Simulation summary

Compound; Space group; Case; Theory; Remark; Result
Ta2Ti3Ni; R-3m, rhombohedral; -; PBEsol; -; volume 15.7 Å³ per atom
ZrSn2O6; P-31m, trigonal; -; LDA; -; calculated smallest direct gap 3.434 eV
Hf2Mn3Fe; R-3m; -1% uniaxial strain along [0001]; r²SCAN; "doubtful; without LO-TO splitting"; highest zone-center phonon 331 cm⁻¹
KSe; P63/mmc, hexagonal; -; LDA; -; calculated band gap 0.80 eV
Ca2La4Pd3Pt3; I4/mmm; -; mBEEF; -; density of states within about 0.4 eV of the Fermi level 0.523 states/eV per atom
InAlPAs; P2221; -; mBEEF; -; volume 24.2 Å³ per atom
HfGeO4; I41/amd, tetragonal; -; LDA; -; electron effective mass 0.47 electron masses
CNH6F; R3m, rhombohedral; +1.5% biaxial strain in the (0001) plane, other dimensions held; rVV10; -; lowest optical phonon at the zone centre (negative if imaginary) 132.0 cm⁻¹
In2Ga2N3As; Pmm2, orthorhombic; on the lattice of In2Al2N3As; BEEF-vdW; -; calculated band gap 0.00 eV
Pb3GeS4; Amm2, orthorhombic; -; r²SCAN; doubtful; hole mass (harmonic mean over directions) 0.401 m_e
V4NiGaC2; P-6m2, hexagonal; -; HSE06; -; bulk modulus 220 GPa
SnBiO2Cl; I4mm, tetragonal; -; r2SCAN+rVV10; -; calculated smallest direct gap 1.935 eV